{"formula": "TiTa₂Ir₉", "sg": "P4/mmm", "xc": "r2SCAN meta-GGA", "resistivity times mean free path along worst axis [×10⁻¹⁶ Ω m²]": 14.1}
{"formula": "CaNi₆In₆", "sg": "Immm", "xc": "r2SCAN meta-GGA", "resistivity times mean free path along worst axis [×10⁻¹⁶ Ω m²]": 25.5, "spin polarisation of current [%]": 2}
{"formula": "LiMgGa₄", "sg": "P-6m2", "xc": "r2SCAN meta-GGA", "resistivity times mean free path along worst axis [×10⁻¹⁶ Ω m²]": 16.5}
{"formula": "V₄MoRu₃", "sg": "Pmmm", "xc": "r2SCAN meta-GGA", "resistivity times mean free path along worst axis [×10⁻¹⁶ Ω m²]": 12.6, "spin polarisation of current [%]": 13}
{"formula": "ScTiO", "sg": "P4/nmm", "xc": "r2SCAN meta-GGA", "resistivity times mean free path along worst axis [×10⁻¹⁶ Ω m²]": 33.0}
{"formula": "CaCu₉Cd₂", "sg": "P4/mbm", "xc": "r2SCAN meta-GGA", "resistivity times mean free path along worst axis [×10⁻¹⁶ Ω m²]": 13.6}
{"formula": "Zr₄RuRh₃", "sg": "P4/mmm", "xc": "r2SCAN meta-GGA", "resistivity times mean free path along worst axis [×10⁻¹⁶ Ω m²]": 8.34}
{"formula": "YCo2Ni", "sg": "R-3m", "xc": "r2SCAN meta-GGA", "resistivity times mean free path along worst axis [×10⁻¹⁶ Ω m²]": 73.8}
{"formula": "Zn3Ta14S24", "sg": "P1", "xc": "r2SCAN meta-GGA", "resistivity times mean free path along worst axis [×10⁻¹⁶ Ω m²]": 672}
{"formula": "La2ZnScS5", "sg": "Cmc21", "xc": "r2SCAN meta-GGA", "resistivity times mean free path along worst axis [×10⁻¹⁶ Ω m²]": 444}
{"formula": "CaRhAuGa₂", "sg": "P4/nmm", "xc": "r2SCAN meta-GGA", "resistivity times mean free path along worst axis [×10⁻¹⁶ Ω m²]": 22.1}
{"formula": "SrPdGa₆", "sg": "P4/mmm", "xc": "r2SCAN meta-GGA", "resistivity times mean free path along worst axis [×10⁻¹⁶ Ω m²]": 34.3}
{"formula": "Zr₂Au₃Al₂", "sg": "C2/m", "xc": "r2SCAN meta-GGA", "resistivity times mean free path along worst axis [×10⁻¹⁶ Ω m²]": 47.2}
{"formula": "ScCuBi₂", "sg": "P4/nmm", "xc": "r2SCAN meta-GGA", "resistivity times mean free path along worst axis [×10⁻¹⁶ Ω m²]": 31.9}
{"formula": "Dy2Fe12P7", "sg": "Pm", "xc": "r2SCAN meta-GGA", "resistivity times mean free path along worst axis [×10⁻¹⁶ Ω m²]": 47.7, "spin polarisation of current [%]": 17}
{"formula": "Zr₃NbCu₂", "sg": "P4/mmm", "xc": "r2SCAN meta-GGA", "resistivity times mean free path along worst axis [×10⁻¹⁶ Ω m²]": 38.2}
{"formula": "Ba5Ga2Bi5", "sg": "C2/m", "xc": "r2SCAN+rVV10", "resistivity times mean free path along worst axis [×10⁻¹⁶ Ω m²]": 94.0}
{"formula": "CuGa", "sg": "P6/mmm", "xc": "r2SCAN meta-GGA", "resistivity times mean free path along worst axis [×10⁻¹⁶ Ω m²]": 11.1}
{"formula": "HfTi₆Nb", "sg": "Amm2", "xc": "r2SCAN meta-GGA", "resistivity times mean free path along worst axis [×10⁻¹⁶ Ω m²]": 40.5}
{"formula": "In₆Ga₈Sn", "sg": "R-3", "xc": "r2SCAN meta-GGA", "resistivity times mean free path along worst axis [×10⁻¹⁶ Ω m²]": 12.1}
{"formula": "VRh₃Ga₂", "sg": "P4/mmm", "xc": "r2SCAN meta-GGA", "resistivity times mean free path along worst axis [×10⁻¹⁶ Ω m²]": 20.6}
{"formula": "Sr₂AlSi₂", "sg": "C2/m", "xc": "r2SCAN meta-GGA", "resistivity times mean free path along worst axis [×10⁻¹⁶ Ω m²]": 61.3}
{"formula": "EuIr₂B₂", "sg": "Fddd", "xc": "r2SCAN meta-GGA", "resistivity times mean free path along worst axis [×10⁻¹⁶ Ω m²]": 45.0, "spin polarisation of current [%]": 17}
{"formula": "Co5Zn2GaB2", "sg": "P4/mbm", "xc": "r2SCAN meta-GGA", "resistivity times mean free path along worst axis [×10⁻¹⁶ Ω m²]": 24.7}